Computed values

Q: What does LDA give for Mo1 Nb2 W1 (P4/mmm)?
A: The DOS within ~0.2 eV of EF is 0.573 states/eV per atom and the average band velocity magnitude at EF is 7.684 10⁵ m/s.

Q: What does rSCAN give for a two-dimensional (2D) nanosheet of S2 Ta1?
A: The DOS within ~0.2 eV of EF is 0.775 states/eV per atom.

Task: estimate the vdW-DF2 result for Cu1 Li7 (Fmmm).
Answer: DOS within ~0.2 eV of EF 0.439 states/eV per atom

Task: estimate the PBEsol result for Fe1 Pd2 Sc4 Zn1 (R-3m).
Answer: DOS within ~0.2 eV of EF 0.597 states/eV per atom, isotropic shear modulus μ (Hill approximation) 44.60 GPa, Young's modulus (Voigt–Reuss–Hill average) 118.2 GPa, elastic modulus C11 172.2 GPa, elastic modulus C12 90.10 GPa and elastic modulus C13 78.74 GPa

Task: estimate the LDA result for SnGeTe3 (P-31m).
Answer: DOS within ~0.2 eV of EF 0.398 states/eV per atom

Q: What does MS-B86bl give for Mo3 Ti5 (P4/mmm)?
A: The DOS within ~0.2 eV of EF is 1.556 states/eV per atom.

Q: What does HSE06 give for L10 TiIr?
A: The DOS within ~0.2 eV of EF is 0.530 states/eV per atom and the average band velocity magnitude at EF is 6.425 10⁵ m/s.

Task: estimate the LDA result for Li3 Mg1 (Pm-3m) (lattice parameters set to MgGa3 values).
Answer: DOS within ~0.2 eV of EF 0.438 states/eV per atom